First-principles data

Q: What does PBEsol on HSE06 geometries give for a pair made of oxygen incorporated on the arsenic sublattice and antisite arsenic on the gallium sublattice in GaAs (gallium arsenide) (charge 0, spin 1/2, about C3v symmetry, nucleus: O with 3 Ga at 1.98 Å, part of the defect, 3.11 Å from the atom with the most spin) (remark: this charge is never the stable one; the cell is far too small for this state)?
A: The ¹⁷O isotropic hyperfine coupling constant is -141 MHz, the electron–nuclear dipolar coupling constant T for ¹⁷O (A∥ = A<sub>iso</sub> + 2T) is -1.40 MHz, the ¹⁷O nuclear quadrupole coupling e²Qq/h is 7.45 MHz and the net spin within the atom's Voronoi cell is 0.039 electrons.